Computed values

* TiSi<sub>2</sub>NbC<sub>4</sub> [P3m1], neutral antisite Nb on the Ti sublattice, 32-atom host supercell: r2SCAN density of states within about 0.4 eV of the Fermi level 0.295 states/eV per atom
* Pt2NiAl3 [P-4m2], Ga substituting for Al (site 1 of 3), 1 in 12: PBEsol density of states within about 0.4 eV of the Fermi level 0.508 states/eV per atom
* Sn5Ge9Si2 [Cm]: LDA density of states within about 0.4 eV of the Fermi level 0.097 states/eV per atom
* La2Ni9Si [Cmmm], neutral Ni vacancy (site 2 of 4), 36-atom cell: HISS density of states within about 0.4 eV of the Fermi level 0.432 states/eV per atom
* Al<sub>2</sub>NiO<sub>4</sub> [Fd-3m], Mg at the Al position, 1 in every 8 substituted: r2SCAN density of states within about 0.4 eV of the Fermi level 0.161 states/eV per atom, spin polarisation near the Fermi level -99.29 %, net spin moment of the cell 9 μB, largest spin moment on one atom 1.782 μB
* α-Ta2C [P-3m1]: rVV10 density of states within about 0.4 eV of the Fermi level 0.284 states/eV per atom
* AlCr<sub>3</sub> [Pm-3n], In at the Al position, In doping level: 25%: WC density of states within about 0.4 eV of the Fermi level 0.739 states/eV per atom
* CoHfSi [Pnma]: HSE03 density of states within about 0.4 eV of the Fermi level 0.505 states/eV per atom
* NiCoPt<sub>2</sub>Pd [P4mm]: r2SCAN density of states within about 0.4 eV of the Fermi level 0.964 states/eV per atom, spin polarisation near the Fermi level -56.23 %, largest spin moment on one atom 2.148 μB
* Nb5Si3 [Fmmm], Li substituting for Si (site 2 of 3), 1 in 12: r2SCAN+rVV10 density of states within about 0.4 eV of the Fermi level 0.348 states/eV per atom
* V2Pt3Se5Te5 [P1], neutral Pt vacancy (site 1 of 3), 30-atom cell: HSE06+D3(BJ) density of states within about 0.4 eV of the Fermi level 0.222 states/eV per atom, spin polarisation near the Fermi level 16.30 %, net spin moment of the cell 3.519 μB, largest spin moment on one atom 1.381 μB
* AgSr<sub>4</sub> [Pm-3m]: BEEF-vdW density of states within about 0.4 eV of the Fermi level 1.062 states/eV per atom
* In<sub>7</sub>N<sub>2</sub>P<sub>2</sub>Sb<sub>3</sub> [R3m], neutral vacancy on the In sublattice (site 1 of 7), 42-atom host supercell: PBEsol density of states within about 0.4 eV of the Fermi level 0.199 states/eV per atom
* NiV<sub>2</sub>Si<sub>2</sub> [C2/m], Fe at the Ni position, 1 in every 6 substituted: SOGGA density of states within about 0.4 eV of the Fermi level 0.714 states/eV per atom
* Al<sub>4</sub>GaAg<sub>3</sub>Sr<sub>2</sub> [P-4m2], neutral Ga self-interstitial, 30-atom host supercell: PBEsol density of states within about 0.4 eV of the Fermi level 0.408 states/eV per atom
* RhIr<sub>7</sub> [Fm-3m], neutral vacancy on the Ir sublattice (next to 12 Ir), 32-atom host supercell: HSE06 density of states within about 0.4 eV of the Fermi level 0.733 states/eV per atom
* ordered Ta<sub>0.75</sub>Nb<sub>0.25</sub>Ir<sub>2</sub> [P1]: PBEsol density of states within about 0.4 eV of the Fermi level 0.648 states/eV per atom, energy of mixing from TaIr2 and NbIr2 in the C2/m structure 0.185 meV/atom
* ScPtGa [Pnma], Ti substituting for Sc, 1 in 8: HSE06 density of states within about 0.4 eV of the Fermi level 0.330 states/eV per atom
* Al<sub>5</sub>Cr [C2/c]: LDA density of states within about 0.4 eV of the Fermi level 0.371 states/eV per atom
* Ca2RhAl3 [R-3m], neutral Rh-on-Al antisite, 24-atom cell: r2SCAN+SOC density of states within about 0.4 eV of the Fermi level 0.524 states/eV per atom
* ThSi2-type YSi<sub>2</sub> [I4<sub>1</sub>/amd], vanadium at the Y position, 1 in every 10 substituted: HSE06 density of states within about 0.4 eV of the Fermi level 0.337 states/eV per atom, spin polarisation near the Fermi level 5.45 %, net spin moment of the cell 2.792 μB, largest spin moment on one atom 2.379 μB
* ordered SnS<sub>1.25</sub>Te<sub>0.75</sub> [P3m1], neutral vacancy on the S sublattice (site 3 of 5), 36-atom host supercell: r2SCAN+D3(BJ) density of states within about 0.4 eV of the Fermi level 0.413 states/eV per atom
* HfTiGe [P31m]: r2SCAN+SOC density of states within about 0.4 eV of the Fermi level 0.575 states/eV per atom
* Zn<sub>4</sub>ScCa [F-43m], Ag at the Zn position, 1 in every 16 substituted: r2SCAN density of states within about 0.4 eV of the Fermi level 0.501 states/eV per atom